Relaxed structures from a DFT study of these cases:
- bis(1-dimethylamino-2-propoxo)nickel adsorbed on a full inhibitor layer of (dimethylamino)trimethylsilane (bound by SiMe3(NMe2) + H* → SiC3H9* + C2H7N; 2.8 per nm²) on amorphous SiO2 with 4.1 OH per nm²
- the reaction O-[C3H9Si]* + Ni(dmap)2 → O-Ni(dmap)* + [C3H9Si]dmap (Ni(dmap)2 = bis(1-dimethylamino-2-propoxo)nickel) at a full inhibitor layer of (dimethylamino)trimethylsilane (bound by SiMe3(NMe2) + H* → SiC3H9* + C2H7N; 2.8 per nm²) on amorphous SiO2 with 4.1 OH per nm²
- the reaction O-H* + Ni(dmap)2 → O-Ni(dmap)* + Hdmap (Ni(dmap)2 = bis(1-dimethylamino-2-propoxo)nickel) at a full inhibitor layer of (dimethylamino)trimethylsilane (bound by SiMe3(NMe2) + H* → SiC3H9* + C2H7N; 2.8 per nm²) on amorphous SiO2 with 4.1 OH per nm²
- bis(1-dimethylamino-2-propoxo)nickel adsorbed on a full inhibitor layer of (dimethylamino)trimethylsilane (bound by SiMe3(NMe2) + H* → SiC3H9* + C2H7N; 2.8 per nm²), less one molecule per cell, on amorphous SiO2 with 4.1 OH per nm²
- the reaction O-[C3H9Si]* + Ni(dmap)2 → O-Ni(dmap)* + [C3H9Si]dmap (Ni(dmap)2 = bis(1-dimethylamino-2-propoxo)nickel) at a full inhibitor layer of (dimethylamino)trimethylsilane (bound by SiMe3(NMe2) + H* → SiC3H9* + C2H7N; 2.8 per nm²), less one molecule per cell, on amorphous SiO2 with 4.1 OH per nm²
- the reaction O-H* + Ni(dmap)2 → O-Ni(dmap)* + Hdmap (Ni(dmap)2 = bis(1-dimethylamino-2-propoxo)nickel) at a full inhibitor layer of (dimethylamino)trimethylsilane (bound by SiMe3(NMe2) + H* → SiC3H9* + C2H7N; 2.8 per nm²), less one molecule per cell, on amorphous SiO2 with 4.1 OH per nm²

They can include metastable forms and reference structures, such as a clean host or a free molecule. Learned potentials proposed many of the starting structures, and made any amorphous part.

A slab (C22H68N2NiO62Si33), relaxed in r2SCAN+rVV10 with the first 34 atoms held:
188
Lattice="12.0481 0 0 -0.1842 12.0409 0 0 0 30" pbc="T T F"
H 6.495 8.504 6
H 1.397 2.37 6.221
H 5.891 4.253 6.189
H 11.44 11.547 6.236
O 0.269 11.591 6.618
O 0.771 2.226 6.933
O 8.161 3.645 7.092
H 10.633 4.226 7.212
Si 6.606 3.958 7.436
Si 6.571 8.685 7.449
Si 0.771 0.764 7.654
O 7.192 10.182 7.744
H 2.94 4.14 7.884
Si 9.444 3.98 8.027
O 5.941 2.668 8.148
O 7.549 7.546 8.092
O 5.076 8.57 8.086
O 2.237 0.405 8.21
O 6.488 5.182 8.481
O 9.145 0.083 8.704
O 11.695 0.874 8.784
O 9.067 5.368 8.81
O 3.884 10.753 8.875
O 9.703 2.679 8.951
Si 7.654 6.183 8.968
Si 7.948 10.878 9.001
Si 3.326 0.06 9.346
Si 10.2 1.178 9.301
Si 4.285 9.267 9.312
O 8.806 9.659 9.647
O 2.968 8.441 9.835
O 6.863 11.426 10.101
O 5.329 9.28 10.562
O 2.308 11.819 10.685
Si 3.012 4.299 9.328
O 3.025 5.896 9.453
O 4.47 1.163 9.662
Si 5.357 2.517 9.657
O 4.377 3.744 9.989
O 1.802 3.602 10.153
O 7.299 6.451 10.517
Si 2.855 7.018 10.57
O 6.544 2.638 10.76
O 10.334 1.097 10.908
Si 9.215 9.488 11.213
O 1.409 6.772 11.267
O 10.684 10.045 11.518
O 11.744 3.259 11.558
O 4.143 7.029 11.574
Si 1.311 3.316 11.674
O 9.023 7.967 11.697
Si 7.112 11.476 11.721
O 9.043 3.181 11.752
Si 10.452 2.367 11.925
Si 7.689 7.078 11.94
Si 4.979 8.394 11.912
Si 7.6 2.464 11.971
Si 1.999 0.293 12.128
O 7.894 0.879 12.078
O 8.201 10.369 12.096
O 1.985 1.926 12.216
O 0.31 11.849 12.384
O 6.424 7.967 12.515
O 1.719 4.576 12.643
Si 1.173 6.117 12.741
Si 11.38 10.659 12.844
O 5.918 11.208 12.786
O 4.006 9.231 12.888
O 8.006 5.967 13.053
O 2.754 11.588 13.221
O 11.716 6.101 13.344
O 10.692 1.874 13.433
O 7.064 2.878 13.443
O 0.189 9.407 13.411
O 1.932 7.214 13.688
Si 3.357 10.268 13.949
O 10.329 11.334 13.904
Si 1.126 8.48 14.358
Si 5.924 11.32 14.43
Si 10.212 0.791 14.532
Si 8.31 6.22 14.641
H 4.122 2.989 14.719
H 4.799 4.622 14.668
H 6.669 7.717 14.666
O 6.092 0.844 14.809
O 8.662 1.173 14.847
Si 7.251 1.963 14.786
O 9.717 7.03 14.758
Si 11.238 6.513 14.868
O 2.276 9.488 14.88
H 1.871 0.576 15.024
O 4.509 10.746 14.952
O 7.097 10.515 15.177
C 4.359 3.867 15.325
O 7.072 7.075 15.261
O 0.116 7.767 15.402
O 8.572 4.888 15.476
H 7.892 4.241 15.74
H 3.416 4.27 15.705
O 11.002 0.957 15.914
O 11.457 5.281 15.863
C 1.786 0.959 16.04
H 1.841 2.048 15.978
H 11.502 10.187 15.966
O 6.969 2.918 16.064
H 9.519 9.162 16.329
H 2.659 0.605 16.593
Si 5.505 3.453 16.73
Si 0.212 0.387 16.84
Si 7.341 10.264 16.825
H 5.409 8.733 16.939
C -0.101 10.578 16.88
H 0.878 10.119 16.998
H 6.271 5.783 17.141
H 8.365 8.052 17.06
C 8.736 9.075 17.081
H 8.896 0.25 17.327
H 4.764 1.151 17.286
H 10.281 2.842 17.304
H 1.502 3.672 17.369
H 7.181 0.602 17.535
Si 11.467 5.023 17.504
C 5.775 9.563 17.55
H 4.977 10.305 17.622
C 5.915 4.949 17.748
H 1.852 5.374 17.675
H 11.321 10.244 17.709
C 7.761 11.876 17.667
C 4.849 2.099 17.819
H 9.216 4.144 17.827
C 10.216 3.723 17.943
C 1.176 4.551 17.929
H 11.603 7.451 18.053
H 9.185 9.256 18.062
H 3.858 2.36 18.202
H 9.958 6.842 18.218
H 1.704 8.4 18.178
H 5.017 5.282 18.276
C 11.009 6.598 18.387
H 6.67 4.719 18.505
H 3.461 8.515 18.459
H 2.472 9.983 18.526
C 0.094 1.003 18.588
H 5.961 9.173 18.556
H 5.505 1.951 18.681
H 0.277 2.071 18.695
C 2.492 8.916 18.742
H 7.85 11.685 18.741
H 11.166 0.779 19.027
H 10.333 3.403 18.981
H 1.299 4.333 18.993
H 0.853 0.475 19.176
H 11.15 6.48 19.466
H 4.343 7.028 19.63
H 1.891 6.669 19.852
H 0.172 8.687 19.992
H 4.652 0.46 20.17
N 2.277 8.736 20.19
H 6.049 11.057 20.225
H 2.601 1.831 20.343
H 0.896 10.298 20.314
C 0.939 9.237 20.548
H 3.777 4.858 20.639
C 2.433 7.305 20.565
C 3.922 7.024 20.656
O 2.901 11.283 20.752
C 3.954 0.301 21.015
H 6.572 9.544 20.995
Ni 3.682 9.659 21.11
C 3.188 1.596 21.232
C 6.284 10.578 21.174
H 5.277 5.5 21.331
C 4.2 5.656 21.256
H 3.862 2.433 21.432
O 4.484 8.04 21.429
H 1.998 7.181 21.56
H 0.785 9.105 21.617
H 7.106 11.12 21.661
N 5.09 10.581 22.038
H 2.499 1.485 22.073
C 4.582 11.965 22.242
H 3.774 5.591 22.261
H 5.602 0.605 22.458
H 5.746 8.929 23.136
H 3.911 11.938 23.103
C 5.43 9.952 23.325
H 6.226 10.52 23.821
H 4.544 9.937 23.958

A slab (C22H68N2NiO62Si33), relaxed in r2SCAN+rVV10 with the first 34 atoms held:
188
Lattice="12.0481 0 0 -0.1842 12.0409 0 0 0 30" pbc="T T F"
H 6.495 8.504 6
H 1.397 2.37 6.221
H 5.891 4.253 6.189
H 11.44 11.547 6.236
O 0.269 11.591 6.618
O 0.771 2.226 6.933
O 8.161 3.645 7.092
H 10.633 4.226 7.212
Si 6.606 3.958 7.436
Si 6.571 8.685 7.449
Si 0.771 0.764 7.654
O 7.192 10.182 7.744
H 2.94 4.14 7.884
Si 9.444 3.98 8.027
O 5.941 2.668 8.148
O 7.549 7.546 8.092
O 5.076 8.57 8.086
O 2.237 0.405 8.21
O 6.488 5.182 8.481
O 9.145 0.083 8.704
O 11.695 0.874 8.784
O 9.067 5.368 8.81
O 3.884 10.753 8.875
O 9.703 2.679 8.951
Si 7.654 6.183 8.968
Si 7.948 10.878 9.001
Si 3.326 0.06 9.346
Si 10.2 1.178 9.301
Si 4.285 9.267 9.312
O 8.806 9.659 9.647
O 2.968 8.441 9.835
O 6.863 11.426 10.101
O 5.329 9.28 10.562
O 2.308 11.819 10.685
Si 3.004 4.301 9.326
O 3.005 5.896 9.463
O 4.467 1.165 9.662
Si 5.35 2.521 9.652
O 4.37 3.748 9.987
O 1.794 3.593 10.139
O 7.308 6.449 10.521
Si 2.842 7.022 10.579
O 6.542 2.65 10.744
O 10.333 1.103 10.909
Si 9.213 9.498 11.218
O 1.397 6.773 11.284
O 10.683 10.047 11.541
O 11.746 3.263 11.559
O 4.135 7.031 11.578
O 9.04 3.198 11.736
Si 1.314 3.311 11.663
O 9.021 7.978 11.702
Si 7.111 11.49 11.717
Si 10.445 2.38 11.916
Si 7.69 7.086 11.944
Si 4.981 8.392 11.908
Si 7.596 2.481 11.953
Si 2.004 0.289 12.133
O 7.892 0.897 12.064
O 8.199 10.383 12.097
O 1.996 1.925 12.205
O 0.308 11.865 12.387
O 6.422 7.967 12.516
O 1.731 4.567 12.632
Si 1.178 6.102 12.757
O 5.908 11.235 12.775
O 4.016 9.251 12.868
Si 11.381 10.676 12.861
O 8.013 5.99 13.07
O 2.743 11.592 13.25
O 10.666 1.898 13.431
O 7.039 2.907 13.414
O 11.742 6.058 13.418
O 0.22 9.439 13.425
O 1.936 7.201 13.693
Si 3.377 10.266 13.95
O 10.327 11.364 13.91
Si 1.151 8.484 14.355
Si 5.92 11.355 14.417
Si 10.162 0.818 14.522
H 4.25 3.595 14.504
H 1.39 2.179 14.642
H 5.156 5.099 14.719
Si 8.343 6.231 14.652
O 6.038 0.883 14.78
O 8.604 1.183 14.807
Si 7.204 1.994 14.759
O 9.742 7.056 14.767
H 6.731 7.765 14.794
Si 11.26 6.543 14.919
O 2.343 9.429 14.875
O 4.53 10.738 14.958
O 7.127 10.582 15.137
C 4.555 4.347 15.237
H 0.98 11.432 15.153
O 7.142 7.083 15.336
O 8.621 4.875 15.445
O 0.135 7.812 15.418
H 0.637 3.438 15.614
H 3.646 4.84 15.595
C 1.222 2.519 15.668
H 7.935 4.238 15.716
O 10.887 1.016 15.935
O 6.936 2.955 16.035
O 11.44 5.373 15.996
H 2.201 2.754 16.086
H 9.48 8.907 16.196
C 1.03 11.606 16.226
H 9.996 10.58 16.423
H 2.087 11.626 16.499
Si 0.359 1.155 16.589
Si 5.496 3.598 16.657
Si 7.558 10.374 16.749
H 0.565 10.753 16.725
H 4.285 1.432 16.792
H 5.634 8.797 16.831
C 9.32 9.806 16.79
H 8.288 0.718 17.295
H 10.083 3.075 17.438
H 6.573 5.692 17.429
C 4.53 2.242 17.482
C 6.379 9.155 17.543
Si 11.299 5.244 17.649
H 6.595 0.345 17.674
C 7.429 11.99 17.673
H 1.907 8.996 17.777
H 9.599 9.586 17.825
H 3.594 2.649 17.876
H 9.028 4.393 17.928
C 6.012 4.879 17.895
H 1.677 5.573 17.932
H 6.902 8.277 17.928
H 1.298 3.853 17.963
H 9.731 7.118 18.026
H 11.396 7.702 18.023
C 10.019 3.962 18.07
H 3.628 8.825 18.201
H 2.881 10.433 18.208
H 5.074 1.822 18.329
C 0.955 4.833 18.292
C 10.749 6.883 18.346
C 0.22 1.325 18.436
H 5.127 5.319 18.365
C 2.716 9.378 18.413
H 5.843 9.621 18.375
H 6.62 4.44 18.69
H 7.706 11.802 18.715
H 11.623 0.524 18.808
H 11.867 2.269 18.794
H 1.208 1.18 18.886
H 10.103 3.648 19.114
H 0.978 4.845 19.385
H 10.754 6.855 19.439
H 1.712 7.243 19.445
H 4.208 7.247 19.457
H 0.288 9.452 19.453
N 2.356 9.231 19.836
H 1.185 10.961 19.83
C 1.07 9.908 20.072
H 5.2 0.676 20.185
H 3.267 2.242 20.222
C 2.273 7.793 20.21
H 6.385 11.048 20.342
H 3.284 5.168 20.392
C 3.692 7.304 20.438
O 3.262 11.668 20.528
C 4.394 0.562 20.94
Ni 3.773 9.947 20.913
C 3.753 1.925 21.146
C 3.726 5.916 21.055
H 6.612 9.452 21.086
H 0.805 9.814 21.124
H 4.761 5.632 21.25
H 1.735 7.736 21.159
O 4.311 8.234 21.274
C 6.449 10.51 21.284
H 4.489 2.685 21.422
H 2.991 1.867 21.926
H 7.277 10.916 21.879
H 3.187 5.912 22.006
N 5.178 10.652 22.018
C 5.017 0.044 22.224
H 5.903 0.603 22.555
H 4.259 0.079 23.01
H 5.498 8.903 23.117
C 5.291 9.953 23.309
H 4.346 10.035 23.841
H 6.091 10.403 23.909

A slab (C22H68N2NiO62Si33), relaxed in r2SCAN+rVV10 with the first 34 atoms held:
188
Lattice="12.0481 0 0 -0.1842 12.0409 0 0 0 30" pbc="T T F"
H 6.495 8.504 6
H 1.397 2.37 6.221
H 5.891 4.253 6.189
H 11.44 11.547 6.236
O 0.269 11.591 6.618
O 0.771 2.226 6.933
O 8.161 3.645 7.092
H 10.633 4.226 7.212
Si 6.606 3.958 7.436
Si 6.571 8.685 7.449
Si 0.771 0.764 7.654
O 7.192 10.182 7.744
H 2.94 4.14 7.884
Si 9.444 3.98 8.027
O 5.941 2.668 8.148
O 7.549 7.546 8.092
O 5.076 8.57 8.086
O 2.237 0.405 8.21
O 6.488 5.182 8.481
O 9.145 0.083 8.704
O 11.695 0.874 8.784
O 9.067 5.368 8.81
O 3.884 10.753 8.875
O 9.703 2.679 8.951
Si 7.654 6.183 8.968
Si 7.948 10.878 9.001
Si 3.326 0.06 9.346
Si 10.2 1.178 9.301
Si 4.285 9.267 9.312
O 8.806 9.659 9.647
O 2.968 8.441 9.835
O 6.863 11.426 10.101
O 5.329 9.28 10.562
O 2.308 11.819 10.685
Si 3.007 4.297 9.33
O 3.016 5.894 9.457
O 4.472 1.162 9.663
Si 5.359 2.518 9.66
O 4.372 3.742 9.992
O 1.792 3.602 10.153
O 7.294 6.462 10.512
Si 2.855 7.019 10.573
O 6.546 2.645 10.765
O 10.332 1.095 10.909
Si 9.212 9.488 11.213
O 1.415 6.779 11.283
O 10.685 10.041 11.502
O 11.744 3.248 11.584
O 4.147 7.027 11.573
Si 1.312 3.313 11.677
O 9.022 7.968 11.703
Si 7.109 11.476 11.718
O 9.048 3.172 11.78
Si 10.454 2.349 11.945
Si 7.686 7.08 11.94
Si 4.981 8.393 11.912
Si 7.597 2.462 11.982
Si 1.998 0.296 12.127
O 7.892 0.878 12.074
O 8.198 10.37 12.096
O 1.996 1.928 12.215
O 0.304 11.862 12.368
O 6.42 7.961 12.526
O 1.726 4.571 12.646
Si 1.185 6.111 12.752
Si 11.396 10.65 12.821
O 5.903 11.216 12.772
O 3.997 9.234 12.875
O 8.006 5.948 13.028
O 2.741 11.594 13.232
O 0.245 9.407 13.346
O 10.698 1.835 13.448
O 11.727 6.096 13.354
O 7.05 2.864 13.455
O 1.943 7.197 13.71
Si 3.356 10.269 13.941
O 10.347 11.29 13.902
Si 1.141 8.487 14.337
Si 5.919 11.319 14.416
Si 10.201 0.741 14.532
Si 8.346 6.118 14.616
O 6.072 0.838 14.815
O 8.647 1.121 14.819
Si 7.248 1.938 14.791
O 9.711 6.994 14.751
H 6.646 7.542 14.794
Si 11.249 6.538 14.868
O 2.286 9.485 14.878
O 4.507 10.743 14.944
H 4.149 3.306 14.954
H 4.992 4.863 14.955
H 1.996 0.726 15.099
O 7.103 10.507 15.131
O 8.691 4.742 15.346
O 7.1 6.883 15.332
O 0.086 7.832 15.372
H 1.428 2.318 15.595
C 4.506 4.12 15.593
H 8.02 4.136 15.711
O 10.948 0.872 15.942
O 11.519 5.352 15.907
C 1.689 1.321 15.962
H 3.628 4.59 16.045
O 7.03 2.871 16.093
H -0.05 10.211 16.12
H 9.726 9.634 16.261
H 2.561 1.415 16.612
H 8.795 8.22 16.743
Si 0.251 0.541 16.847
Si 7.383 10.243 16.772
Si 5.674 3.493 16.896
C 8.953 9.278 16.944
H 5.851 8.319 17.035
C 0.245 10.739 17.026
H 4.993 9.854 17.205
H 8.675 0.361 17.338
H 4.67 1.261 17.35
H 1.276 10.46 17.257
H 10.2 3.073 17.433
H 1.526 3.701 17.381
H 6.772 5.656 17.43
H 6.924 0.497 17.513
C 5.916 9.327 17.453
Si 11.561 5.159 17.554
H 1.948 5.379 17.722
C 7.59 11.872 17.655
H 11.652 10.369 17.83
C 4.896 2.156 17.933
H 9.254 4.486 17.884
C 10.208 3.981 18.039
C 1.238 4.581 17.957
C 6.363 4.816 17.996
H 11.915 7.579 18.044
H 9.333 9.384 17.965
H 10.225 7.127 18.253
H 3.959 2.532 18.358
C 11.253 6.79 18.408
H 5.952 9.24 18.543
C 0.032 1.206 18.571
H 7.162 4.38 18.602
H 3.772 7.039 18.595
H 0.116 2.287 18.653
H 5.622 5.206 18.699
H 7.673 11.678 18.729
H 5.542 1.871 18.766
H 2.164 7.8 18.773
H 3.654 8.792 18.805
H 11.108 0.908 18.974
H 1.354 4.341 19.017
H 10.275 3.695 19.092
C 3.216 7.838 19.085
H 0.803 0.761 19.208
H 11.405 6.682 19.487
H 3.743 5.116 19.615
H 7.641 7.814 19.56
H 7.522 6.125 20.079
H 7.232 9.855 20.109
C 7.824 7.124 20.384
H 1.76 6.241 20.545
H 8.893 7.134 20.636
N 3.315 7.697 20.552
C 3.76 5.313 20.708
H 1.547 8.809 20.879
O 5.361 9.425 20.894
H 3.079 9.75 20.875
H 6.166 11.94 20.903
C 2.744 6.401 21.009
Ni 5.175 7.604 21.03
H 2.453 3.608 21.086
O 5.007 5.781 21.121
C 6.672 9.862 21.069
H 4.187 3.264 21.188
C 2.602 8.822 21.181
C 3.419 4.007 21.41
N 7.02 7.511 21.56
C 6.697 11.288 21.598
H 7.719 11.661 21.711
C 7.354 8.89 22.013
H 2.623 6.471 22.093
H 8.446 9.011 22.076
H 6.965 5.555 22.3
H 2.676 8.729 22.263
H 3.397 4.16 22.492
C 7.266 6.542 22.642
H 6.19 11.337 22.565
H 8.329 6.552 22.916
H 6.922 9.011 23.01
H 6.662 6.813 23.506

A slab (C12H44O60Si33), relaxed in r2SCAN+rVV10 with the first 34 atoms held:
149
Lattice="12.0481 0 0 -0.1842 12.0409 0 0 0 27.5" pbc="T T F"
H 6.495 8.504 6
H 1.397 2.37 6.221
H 5.891 4.253 6.189
H 11.44 11.547 6.235
O 0.269 11.591 6.618
O 0.771 2.226 6.933
O 8.161 3.645 7.092
H 10.633 4.226 7.212
Si 6.606 3.958 7.436
Si 6.571 8.685 7.449
Si 0.771 0.764 7.654
O 7.192 10.182 7.743
H 2.94 4.14 7.884
Si 9.444 3.98 8.027
O 5.941 2.668 8.148
O 7.549 7.546 8.092
O 5.076 8.57 8.086
O 2.237 0.405 8.21
O 6.488 5.182 8.481
O 9.145 0.083 8.704
O 11.695 0.874 8.784
O 9.067 5.368 8.81
O 3.884 10.753 8.875
O 9.703 2.679 8.951
Si 7.654 6.183 8.968
Si 7.948 10.878 9
Si 3.326 0.06 9.347
Si 10.2 1.178 9.301
Si 4.285 9.267 9.312
O 8.806 9.659 9.647
O 2.968 8.441 9.835
O 6.863 11.426 10.101
O 5.329 9.28 10.562
O 2.308 11.819 10.685
Si 3.008 4.299 9.329
O 3.024 5.896 9.454
O 4.472 1.161 9.662
Si 5.358 2.517 9.658
O 4.372 3.741 9.99
O 1.794 3.608 10.153
O 7.298 6.457 10.515
Si 2.856 7.018 10.571
O 6.545 2.644 10.762
O 10.333 1.096 10.909
Si 9.212 9.49 11.213
O 1.413 6.772 11.274
O 10.683 10.05 11.505
O 11.746 3.251 11.578
O 4.146 7.029 11.573
Si 1.314 3.316 11.677
O 9.022 7.97 11.703
Si 7.109 11.477 11.719
O 9.048 3.176 11.768
Si 10.454 2.355 11.938
Si 7.689 7.079 11.941
Si 4.981 8.394 11.913
Si 7.599 2.465 11.975
Si 2.001 0.297 12.126
O 7.891 0.88 12.075
O 8.198 10.371 12.097
O 1.997 1.93 12.213
O 0.307 11.863 12.376
O 6.423 7.962 12.522
O 1.726 4.574 12.647
Si 1.181 6.114 12.747
Si 11.39 10.659 12.826
O 5.907 11.214 12.776
O 4.004 9.235 12.882
O 8.007 5.955 13.04
O 2.751 11.596 13.225
O 10.692 1.849 13.446
O 7.058 2.873 13.449
O 11.725 6.097 13.353
O 0.225 9.411 13.359
O 1.939 7.207 13.699
Si 3.357 10.272 13.943
O 10.34 11.307 13.902
Si 1.135 8.49 14.337
Si 5.916 11.322 14.419
Si 10.199 0.758 14.533
Si 8.331 6.16 14.629
H 6.656 7.616 14.73
O 6.075 0.845 14.806
O 8.646 1.138 14.829
Si 7.247 1.949 14.786
H 4.123 3.047 14.794
H 4.857 4.656 14.756
O 9.716 7.002 14.755
Si 11.25 6.532 14.87
O 2.279 9.494 14.873
H 1.846 0.705 14.976
O 4.508 10.743 14.951
O 7.097 10.516 15.148
O 7.089 6.971 15.3
C 4.399 3.908 15.409
O 8.634 4.804 15.411
O 0.094 7.82 15.375
H 1.53 2.282 15.684
H 7.953 4.186 15.733
H 3.476 4.337 15.808
O 10.948 0.897 15.941
C 1.695 1.228 15.921
O 11.517 5.339 15.9
O 6.992 2.889 16.081
H -0.153 10.197 16.084
H 9.663 9.456 16.205
H 2.626 1.143 16.484
Si 0.246 0.509 16.832
Si 5.553 3.433 16.787
H 8.666 8.156 16.847
Si 7.39 10.256 16.783
H 5.656 8.496 16.989
C 8.906 9.212 16.952
C 0.165 10.703 16.994
H 1.183 10.379 17.221
H 4.729 1.146 17.285
H 6.429 5.708 17.253
H 8.806 0.304 17.36
H 10.237 3.062 17.415
H 1.561 3.7 17.406
H 7.067 0.558 17.505
Si 11.579 5.154 17.55
C 5.907 9.411 17.53
H 5.026 10.055 17.534
H 1.964 5.398 17.67
C 7.683 11.876 17.66
C 4.858 2.072 17.849
C 6.022 4.885 17.843
H 11.561 10.35 17.795
H 9.278 4.449 17.919
C 1.269 4.601 17.947
H 9.344 9.369 17.941
C 10.244 3.956 18.042
H -0.059 7.549 18.085
H 3.881 2.371 18.238
H 10.274 7.157 18.203
H 5.139 5.259 18.368
C 11.279 6.782 18.402
C 0.08 1.186 18.556
H 0.192 2.264 18.628
H 6.758 4.597 18.597
H 6.127 9.132 18.564
H 5.507 1.865 18.703
H 7.737 11.676 18.735
H 11.159 0.916 18.983
H 1.396 4.409 19.016
H 10.34 3.647 19.085
H 0.854 0.726 19.178
H 11.375 6.656 19.484

A slab (C12H44O60Si33), relaxed in r2SCAN+rVV10 with the first 34 atoms held:
149
Lattice="12.0481 0 0 -0.1842 12.0409 0 0 0 27.5" pbc="T T F"
H 6.495 8.504 6
H 1.397 2.37 6.221
H 5.891 4.253 6.189
H 11.44 11.547 6.235
O 0.269 11.591 6.618
O 0.771 2.226 6.933
O 8.161 3.645 7.092
H 10.633 4.226 7.212
Si 6.606 3.958 7.436
Si 6.571 8.685 7.449
Si 0.771 0.764 7.654
O 7.192 10.182 7.743
H 2.94 4.14 7.884
Si 9.444 3.98 8.027
O 5.941 2.668 8.148
O 7.549 7.546 8.092
O 5.076 8.57 8.086
O 2.237 0.405 8.21
O 6.488 5.182 8.481
O 9.145 0.083 8.704
O 11.695 0.874 8.784
O 9.067 5.368 8.81
O 3.884 10.753 8.875
O 9.703 2.679 8.951
Si 7.654 6.183 8.968
Si 7.948 10.878 9
Si 3.326 0.06 9.347
Si 10.2 1.178 9.301
Si 4.285 9.267 9.312
O 8.806 9.659 9.647
O 2.968 8.441 9.835
O 6.863 11.426 10.101
O 5.329 9.28 10.562
O 2.308 11.819 10.685
Si 3.006 4.3 9.327
O 3.01 5.895 9.46
O 4.468 1.164 9.662
Si 5.352 2.52 9.654
O 4.371 3.747 9.988
O 1.795 3.593 10.142
O 7.298 6.455 10.515
Si 2.843 7.02 10.576
O 6.542 2.648 10.749
O 10.331 1.102 10.909
Si 9.209 9.497 11.218
O 1.398 6.767 11.278
O 10.679 10.044 11.538
O 11.746 3.259 11.562
O 4.134 7.031 11.579
O 9.041 3.194 11.746
Si 1.314 3.308 11.665
O 9.018 7.976 11.702
Si 7.108 11.49 11.718
Si 10.446 2.375 11.922
Si 7.687 7.083 11.939
Si 4.98 8.392 11.909
Si 7.596 2.478 11.961
Si 1.998 0.288 12.132
O 7.893 0.894 12.068
O 8.193 10.379 12.098
O 1.995 1.923 12.208
O 0.3 11.867 12.376
O 6.419 7.959 12.521
O 1.731 4.564 12.635
Si 1.176 6.098 12.752
O 5.902 11.239 12.772
O 4.015 9.253 12.865
Si 11.381 10.673 12.854
O 8.016 5.968 13.043
O 2.724 11.59 13.257
O 10.672 1.89 13.436
O 7.042 2.901 13.424
O 11.737 6.054 13.402
O 0.226 9.44 13.415
O 1.931 7.196 13.692
Si 3.369 10.264 13.947
O 10.331 11.355 13.911
Si 1.146 8.48 14.35
Si 5.913 11.357 14.415
Si 10.17 0.808 14.526
H 4.221 3.501 14.619
Si 8.349 6.18 14.627
H 1.522 1.984 14.735
O 6.037 0.883 14.787
O 8.611 1.174 14.814
Si 7.212 1.985 14.768
H 5.09 5.033 14.778
O 9.731 7.029 14.759
H 6.684 7.652 14.771
Si 11.257 6.531 14.906
O 2.338 9.425 14.87
O 4.52 10.745 14.953
O 7.118 10.585 15.136
C 4.525 4.275 15.328
O 7.123 6.991 15.318
O 8.653 4.814 15.392
O 0.118 7.81 15.402
H 0.883 11.157 15.424
C 1.324 2.34 15.75
H 0.785 3.286 15.661
H 7.966 4.199 15.707
H 3.614 4.75 15.706
O 10.898 0.991 15.939
O 11.455 5.36 15.98
O 6.955 2.937 16.053
H 2.291 2.535 16.213
H 9.412 8.855 16.218
H 9.968 10.518 16.39
C 0.913 11.429 16.477
Si 0.34 1.06 16.67
Si 5.539 3.581 16.723
C 9.282 9.772 16.793
Si 7.541 10.391 16.752
H 1.959 11.394 16.788
H 4.362 1.405 17.002
H 0.367 10.66 17.03
H 6.389 8.22 17.164
H 8.396 0.687 17.352
H 10.102 3.057 17.41
H 6.69 5.665 17.412
H 5.3 9.594 17.406
H 6.656 0.446 17.562
C 4.63 2.245 17.647
Si 11.275 5.257 17.633
C 6.322 9.235 17.555
C 7.449 12.014 17.666
H 9.578 9.574 17.826
H 1.386 4.034 17.903
H 9.023 4.363 17.882
C 6.096 4.895 17.908
C 10.018 3.945 18.039
H 9.64 7.088 17.961
H 11.291 7.715 18.021
H 3.709 2.66 18.068
H 1.579 5.78 18.073
C 0.931 4.934 18.319
C 10.654 6.877 18.308
H 5.228 5.389 18.352
C 0.14 1.375 18.493
H 5.225 1.867 18.481
H 6.506 9.197 18.632
H 6.687 4.466 18.721
H 7.599 11.813 18.731
H 11.938 2.396 18.764
H 11.413 0.716 18.895
H 1.079 1.114 18.989
H 10.09 3.636 19.085
H 0.914 4.833 19.407
H 10.624 6.834 19.401
